DFT results

| Formula | Symmetry | Method | Result | experiment |
|---|---|---|---|---|
| NiSb2 | Pnnm | r2SCAN meta-GGA | density ρ 7.92 g cm⁻³; energy relative to the most stable decomposition products -22 meV per atom; atomization energy per atom 3.44 eV/atom; density of states at the Fermi energy 0.42 per eV per atom | density = 7.984 g/cm³ (marcasite, 298 K) |
| beta-LiAsSe2 | - | r2SCAN+rVV10 | density ρ 4.54 g cm⁻³; energy relative to the most stable decomposition products -22 meV per atom; atomization energy per atom 3.16 eV/atom | - |
| Zn8(NH2)8ClF7 | P1 | r2SCAN meta-GGA | density ρ 2.70 g cm⁻³; energy relative to the most stable decomposition products 25 meV per atom; atomization energy per atom 3.35 eV/atom | - |
| ZrOsTe | No. 216 | r2SCAN+rVV10 | density ρ 10.82 g cm⁻³; energy relative to the most stable decomposition products 195 meV per atom; atomization energy per atom 6.24 eV/atom | - |
| Ru2TaIn | No. 225 | r2SCAN+rVV10 | density ρ 13.16 g cm⁻³; energy relative to the most stable decomposition products -100 meV per atom; atomization energy per atom 6.53 eV/atom; density of states at the Fermi energy 0.04 per eV per atom | - |
| Hf4Sb3Te5 | No. 25 | r2SCAN meta-GGA | density ρ 9.21 g cm⁻³; energy relative to the most stable decomposition products 44 meV per atom; atomization energy per atom 4.46 eV/atom; density of states at the Fermi energy 0.16 per eV per atom | - |
| K3NaBaW3O12 | Ia-3 | r2SCAN meta-GGA | density ρ 4.75 g cm⁻³; energy relative to the most stable decomposition products 35 meV per atom; atomization energy per atom 5.66 eV/atom | - |
| GaSbS | Pbam | r2SCAN+rVV10 | density ρ 4.76 g cm⁻³; energy relative to the most stable decomposition products 34 meV per atom; atomization energy per atom 3.45 eV/atom | - |
| Hf2O(PO4)2 | No. 64 | r2SCAN meta-GGA | density ρ 5.52 g cm⁻³; energy relative to the most stable decomposition products 6 meV per atom; atomization energy per atom 6.58 eV/atom | - |
| Pd5SnTe2 | I4/mmm | r2SCAN+rVV10 | density ρ 9.51 g cm⁻³; energy relative to the most stable decomposition products -1 meV per atom; atomization energy per atom 4.29 eV/atom; density of states at the Fermi energy 0.32 per eV per atom | - |
| YMg3Hf12C4N12 | No. 42 | r2SCAN meta-GGA | density ρ 11.05 g cm⁻³; energy relative to the most stable decomposition products 36 meV per atom; atomization energy per atom 7.06 eV/atom; density of states at the Fermi energy 0.15 per eV per atom | - |
| ordered Ge0.25Si0.75 | No. 166 | r2SCAN meta-GGA | density ρ 3.14 g cm⁻³; energy relative to the most stable decomposition products 7 meV per atom; atomization energy per atom 4.46 eV/atom | - |